Simulation summary

Within HSE06-D3(BJ)//r²SCAN+rVV10, the reaction La(NMe2)* + Cl* + HNMe2(g) → La(NMe2)2* + HCl(g) at a top La atom (originally bonded to 8 Cl) on LaCl3(10-10) facet (1.96 nm² cell) (remark: not checked against measurements) is found to have a reaction energy of the ligand's uptake of 1.58 eV. Within ωB97M-V//r²SCAN+rVV10, the reaction ZrH2* + F* + SiH4(g) → ZrH3* + SiH3F(g) at a top Zr atom (originally bonded to 6 F) on β-phase ZrF4(-111) (1.80 nm² cell) (remark: not checked against measurements) is found to have a reaction energy of the ligand's uptake of 0.80 eV. The reaction Zr* + TMEDA(g) → Zr(TMEDA)* (TMEDA = tetramethylethylenediamine) at a top Zr atom (originally bonded to 6 F; already out on the surface, 6.4 Å from its lattice site) on fluorinated monoclinic ZrO2(-111), with 18.0 F per nm² (in a rebuilt form of the surface, 1.33 nm² cell) was studied in HSE06-D3(BJ)//r²SCAN+rVV10 (remark: not checked against measurements; the surface has many rebuilt forms, and lower ones may exist; the surface is metastable, as it has a lower form), where its reaction energy of the ligand's uptake equals -2.49 eV.